Compound  Symmetry  Method  Result
RbSbOF4  P21/m  r²SCAN+rVV10  total magnetic moment per atom 0.00 μB/atom
ReSbO5  P212121  r²SCAN  ΔH_f -1.60 eV per atom